Computed values

1. barium platinum selenide Ba₃PtSe₅ (space group P6₃/mcm, hexagonal): r2SCAN+rVV10 V/N 28.6 Å^3/atom
2. Pb₂GaSbO₆ (space group Fm-3m, cubic): DFT-r2SCAN net magnetization 0.00 μB/atom
3. rubidium manganese palladium fluoride Rb₂MnPdF₆ (space group P4/mmm, tetragonal): r2SCAN+U ρ 4.77 g/cm3, signed distance to the hull of all other phases (positive above) 42 meV per atom
4. Tl2SnF6 (space group Fm-3m): r2SCAN+U net magnetization 0.00 μB/atom
5. nickel cobalt selenide NiCoSe₂ (space group Cm, monoclinic): DFT-r2SCAN highest magnetic moment on any atom 2.20 μB, magnetic polarization J 0.00 T, magnitude of the spin polarization at the Fermi level 0.0 %, magnetic energy difference ΔE = E_other − EFM (lowest-energy other order) -161 meV per magnetic atom
6. sodium cobalt sulfide NaCo₃S₄ (space group P-3m1, trigonal): DFT-r2SCAN calculated direct band gap 0.79 eV
7. KMn₄NCl₆ (space group P-42₁m, tetragonal): r2SCAN+U net magnetization 0.00 μB/atom
8. TaMoTcTe6 (space group P1): r2SCAN+rVV10 ρ 8.07 g/cm3, signed distance to the hull of all other phases (positive above) -5 meV per atom, cohesion energy 4.36 eV atom⁻¹
9. HfZr2NbAl3 (space group P-6m2): DFT-r2SCAN ΔEf -0.42 eV atom⁻¹
10. scandium zirconium nitride ScZrN₂ (space group P4/mmm, tetragonal): DFT-r2SCAN ρ 5.83 g/cm3, signed distance to the hull of all other phases (positive above) -7 meV per atom, cohesion energy 6.93 eV atom⁻¹, DOS(EF) 0.21 per eV per atom
11. potassium cerium fluoride KCeF₄ (space group I4₁/amd, tetragonal): r2SCAN+U ΔEf -3.99 eV atom⁻¹
12. ordered W₀.₅Mo₀.₅NiP₂ (space group P-6m2, hexagonal): DFT-r2SCAN net magnetization 0.00 μB/atom